DFT results

The F interstitial (F_i) in Gd1 O2 Sc1 [R-3m, rhombohedral] was studied in DFT (r2SCAN), where its ΔM_tot of the cell on adding one F atom equals 1 Bohr magnetons.